{"compound": "wurtzite GaN", "space_group": "P63mc", "system": "Mg on Ga's site next to interstitial F, charge -1, spin 1/2, about Cs symmetry, nucleus: Mg with 1 F at 1.85 Å and 3 N at 2.00 to 2.04 Å, part of the defect, 2.88 Å from the atom with the most spin", "method": "HSE", "²⁵Mg quadrupolar coupling constant C_Q [MHz]": 23.4, "EFG asymmetry parameter η": 0.36, "local spin population from Voronoi analysis [electrons]": 0.002, "s-orbital spin population in the atom's PAW sphere [electrons]": -0.001}